DFT results

DFT-HSE06 predicts that Tl3SbAs2Te6 [C2/m] has a conduction-band effective mass of 0.11 m_0. r2SCAN+D3(BJ)-ATM+SOC predicts that ordered Mg0.5Hg0.25Zn0.25S [I-42m] has a conduction-band effective mass of 0.22 m_0. r2SCAN+SOC gives BeP2Rb4 [R-3m] a conduction-band effective mass of 0.32 m_0. r2SCAN+SOC gives HgPb2S3 [C2/m] a conduction-band effective mass of 0.22 m_0. DFT (LDA) gives CdMg5O6 [Cm] a conduction-band effective mass of 0.30 m_0. DFT-r2SCAN gives MgNb2S4 [Pnnm] (remark: doubtful) a conduction-band effective mass of 0.59 m_0. DFT (LDA) predicts that Br2CdCl2Rb2 [I4/mmm] has a conduction-band effective mass of 0.41 m_0. DFT-HSE06 predicts that Cr2MnO8 [P-3] has a conduction-band effective mass of 3.25 m_0. r2SCAN+D3(BJ) gives Cl6InTl [C2] a conduction-band effective mass of 0.84 m_0. r2SCAN+rVV10 predicts that a 2D sheet of Ge6Se8Sn [R-3] (number of layers: 2) has a conduction-band effective mass of 0.48 m_0. vdW-DF predicts that AgCl6Rb2Rh [Fm-3m] has a conduction-band effective mass of 0.44 m_0. r2SCAN+D3(BJ) predicts that ordered MoS1.5Te0.5 [C2/m] (remark: doubtful) has a conduction-band effective mass of 0.83 m_0.